Calculated properties

r2SCAN+rVV10 predicts that PdAu2F6 in P-1 has an elastic stiffness constant C11 of 56.8 GPa, an elastic stiffness constant C12 of 50.2 GPa, an elastic stiffness constant C13 of 50.8 GPa, an elastic stiffness constant C22 of 76.3 GPa, an elastic stiffness constant C23 of 58.3 GPa and an elastic stiffness constant C33 of 89.6 GPa.